Simulation summary

## Ge2Si (P3m1), -0.75% biaxial strain in the (0001) plane
GGA-PBEsol results
volume: 21.5 Å³/atom

## Ag4Au3CuP4 (I-42m)
r²SCAN results
volume: 17.5 Å³/atom

## Ba2CrO6Sb (Fm-3m)
r²SCAN results
remark: without LO-TO splitting
highest zone-center phonon frequency: 743 cm-1

## Cu3PY (I4mm)
r²SCAN results
volume: 15.2 Å³/atom

## AlB2-type TiB2 (P6/mmm)
r²SCAN results
lattice constant a: 3.024 Å
lattice constant c: 3.223 Å
density: 4.519 g/cm³
mean distance to the nearest neighbour: 1.956 Å
mean distance from Ti to its 12 nearest neighbours: 2.376 Å
lab value: a = 3.028, c = 3.228 Å, density 4.5 g/cm³ (hexagonal, hP3)

## Al2SeSi (I-42d)
DFT-LDA results
elastic Debye temperature: 390.5 K

## CO3Sr (C2/m), on the lattice of BaCO3
HISS+SOC results
calculated band gap: 6.39 eV

## CdMg4S4Se (I-4m2)
r²SCAN results
static dielectric constant: 6.8

## Ti2HfVGe2 (P-4m2)
r²SCAN results
density: 7.837 g/cm³
mean distance to the nearest neighbour: 2.624 Å
lattice constant a: 3.718 Å
lattice constant c: 7.209 Å
mean distance from the Hf site to its 8 nearest neighbours: 2.679 Å

## Rb2PoBr6 (I4/m)
HSE results
calculated band gap: 3.56 eV

## AgAlLaY (F-43m)
r²SCAN results
formation energy: -0.34 eV/atom

## Sc2MoAl2Ga (C2/m)
GGA-PBEsol results
density of states within about 0.2 eV of the Fermi level: 0.772 states/eV per atom

## AlF6LiRb2 (Fm-3m)
HSE06+BSE results
binding energy of the lowest direct exciton: 1.623 eV
refractive index at 589 nm with excitons: 1.516

## BrOSb (P4/nmm)
r²SCAN+D3(BJ) results
lattice constant a: 3.794 Å
lattice constant c: 8.226 Å
density: 6.104 g/cm³
mean distance to the nearest neighbour: 2.532 Å

## Ag4CdN2 (R-3m)
GGA-PBEsol results
formation energy: 0.89 eV/atom

## Al4N2PSb (Pm)
GGA-PBEsol results
bulk modulus: 107 GPa

## BaCo2F6 (P-31m)
MACE-MPA-0 (machine-learned potential) results
remark: without LO-TO splitting
highest zone-center phonon frequency: 407 cm-1

## V3HfCN3 (I4mm), on the lattice of Ti3HfCN3
GGA-PBEsol results
density of states within about 0.2 eV of the Fermi level: 0.809 states/eV per atom
spin polarisation near the Fermi level: 11.59 %
largest spin moment on one atom: 0.332 μB

## Cu6AlGe (P-6m2)
GGA-PBEsol results
formation energy: -0.10 eV/atom

## MoP4TaW2 (Pmm2)
PET-MAD-S 1.6 (machine-learned potential) results
bulk modulus: 214 GPa

## HfZrC (Pmn21), on the lattice of HfTiC
r²SCAN results
remark: doubtful: two programs disagree under PBEsol
mean distance to the nearest neighbour: 2.179 Å
mean distance from the Zr site to its 3 nearest neighbours: 2.226 Å

## NaSr2InI4Br2 (P1)
HISS results
calculated band gap: 4.19 eV

## C5HfNb2Si2 (R3m)
GGA-PBEsol results
formation energy: 0.07 eV/atom

## Sn6S5Se (C2/m)
HSE results
formation energy: -0.35 eV/atom